First-principles data

Formula  Space group  Theory  Density of states effective mass for electrons [m₀]  Nc at room temperature [cm⁻³]  Splitting between the lowest CB and the next like-spin CB [eV]  Effective mass of a hole (m*h) [m₀]  DOS effective mass m*_DOS (holes) [m₀]  Effective valence band density of states (300 K) [cm⁻³]
Cs4FeO3  P-1, No. 2  r²SCAN+U+rVV10  0.49  8.6e+18  0.29  31  15  1.5e+21